DFT results

Within SevenNet-0 (machine-learned potential), Be4TiV (F-43m) is found to have a ΔEf of -0.2 eV atom⁻¹.
ilmenite zinc metastannate was studied in PBE+D3(BJ) (remark: doubtful: it includes the strain energy of another functional's geometry), where its ΔEf equals -1.4 eV atom⁻¹.
TaNb₂V₂N₅ (#156) was studied in DFT (r2SCAN) (remark: doubtful: it includes the strain energy of another functional's geometry), where its ΔEf equals -1.3 eV atom⁻¹.
Within MACE-MPA-0 (machine-learned potential), SrHfZn₂ (#123) is found to have a ΔEf of -0.1 eV atom⁻¹.